Within MACE-MPA-0 (machine-learned potential), a neutral Si vacancy (site 1 of 5) in Ge9Si5 [Cm] (42-atom cell, Si-rich) is found to have a formation energy of 1.86 eV.

The (11-20) surface plane of C1 Hf1 N1 Ta1 [P3m1, trigonal] (7.7 Å thick film) was studied in DFT-PBEsol, where its work function φ equals 3.95 eV.

Within PET-OMAD-S (machine-learned potential), Al(Si) in Si2 Ta2 Ti1 [P4/mbm, tetragonal] (1 out of 12) is found to have a substitution energy of 1.22 eV.

The (100) surface of U2Fe2Sn [P4/mbm] (3.6 Å film) was studied in DFT-PBEsol (remark: doubtful), where its nearest-neighbor distance averaged over all atoms equals 2.378 Å, its film thickness t from the outermost nuclear positions equals 2.480 Å and its shortest interatomic contact equals 2.356 Å.

The (100) surface plane of La1 Pd1 Si1 Zn2 [Imm2, orthorhombic] (8.5 Å thick film) was studied in HISS (remark: doubtful: it includes the strain energy of another functional's geometry), where its surface energy per unit area equals 1.12 J/m2.

Within DFT-PBEsol, Al1 Ga4 In1 P4 Sb2 [Cm, monoclinic] is found to have an E_f of -0.21 eV per atom.

Within DFT-r2SCAN, neutral Va(Ba) (next to 5 Br and 1 Ge) in Ba4 Br4 Ge1 [C2/m, monoclinic] (27-site supercell) is found to have a mean outward displacement of first-shell atoms from the defect site of 0.296 Å and a largest displacement magnitude among host-lattice atoms of 0.541 Å.

Within DFT-PBEsol, a (010) film of Ti5TaCo6 (about 12 Å thick ({110} on the underlying cubic axes), with Ir for the outermost Co) is found to have a magnetic moment per atom of 0.23 Bohr magnetons per atom.

Within DFT-r2SCAN, Hg(Ga) (site 2 of 5) in Ga5 Rh3 [P-1, triclinic] (1 out of 20) is found to have a near-Fermi-level density of states (DOS, window half-width ≈ 0.4 eV) of 0.262 states/eV per atom.

Within DFT-r2SCAN, neutral Va(Se) (6-fold site) in Ag5 Se4 Sr1 [Immm, orthorhombic] (30-site supercell) is found to have a near-Fermi-level density of states (DOS, window half-width ≈ 0.4 eV) of 0.393 states/eV per atom.

The (010) surface plane of Mn1 Na1 O4 Rb2 [P2_1/m, monoclinic] (8.9 Å thick film) was studied in r2SCAN+rVV10, where its maximum local spin moment equals 1.535 μ_B.

Within DFT-r2SCAN, SrCdAsI [R-3m] (remark: doubtful: it includes the strain energy of another functional's geometry) is found to have an E_f of -1.27 eV per atom.

Within SevenNet-l3i5 (machine-learned potential), the (11-20) surface of La4In3 [R-3] (14.6 Å film) is found to have a surface energy per unit area of 0.40 J/m2.

Within rev-vdW-DF2, As3 Sb5 Se12 [Pm, monoclinic] is found to have an electron band mass of 0.32 m_0.

Neutral Va(Te) (site 1 of 4) in Hf1 Se2 Te2 Zr1 [Pm, monoclinic] (24-atom supercell, referenced to the pure elements) was studied in HSE06+D3(BJ) (remark: doubtful: it includes the strain energy of another functional's geometry), where its formation energy equals 3.67 eV.

Sn(In) (site 4 of 8) in As1 In4 P3 [P3m1, trigonal] (1 out of 24) was studied in DFT-r2SCAN, where its lattice parameter a equals 4.216 Å, its c-axis lattice parameter equals 27.62 Å, its mean dopant–neighbour distance over the 4 closest atoms equals 2.634 Å and its change in average atomic volume equals 0.588 %.

The (10-11) surface plane of Co1 Fe2 Ni2 [R-3m, rhombohedral] (6.4 Å thick film) was studied in r2SCAN+rVV10, where its work function φ equals 4.65 eV.

The (010) surface plane of Co1 Mn1 O6 Y2 [P2_1/c, monoclinic] (11.1 Å thick film) was studied in AM05, where its work function φ equals 4.46 eV.

The (11-20) surface plane of Ge1 Ni1 O3 [R-3, rhombohedral] (9.9 Å thick film) was studied in HSE03, where its valence band maximum below the vacuum level equals 7.87 eV.

Within TM, the (100) surface plane of Ba1 P1 Pd1 [I4_1md, tetragonal] (10.9 Å thick film) (remark: doubtful: it includes the strain energy of another functional's geometry) is found to have a surface energy per unit area of 0.99 J/m2.

Within DFT-HSE06, Ta3TiMo2Pt2 [I4mm] (remark: doubtful: the cell and its end members may not have kept one structure) is found to have a formation energy referenced to the P4/mmm phases of Ti2MoPt and Ta2MoPt of -13.55 meV atom⁻¹.

N(C) (next to 4 Ge) in C3 Ge6 Si5 [Cm, monoclinic] (1 out of 6) was studied in BEEF-vdW, where its near-Fermi-level density of states (DOS, window half-width ≈ 0.4 eV) equals 0.104 states/eV per atom.

Within DFT-r2SCAN, neutral H(i) in Al1 Au2 Ba1 Ga1 [I-4m2, tetragonal] (25-site supercell) is found to have a largest displacement magnitude among host-lattice atoms of 0.351 Å.

The (101) surface of TiZn [P4/mmm] (4.5 Å film) was studied in DFT-PBEsol, where its near-Fermi-level density of states (DOS, window half-width ≈ 0.2 eV) equals 1.593 states/eV per atom.